## CsNaHgTe₂ in I4̄m2, #119
SCAN results
remark: doubtful: it includes the strain energy of another functional's geometry
formation energy from the elements: -0.8 eV/atom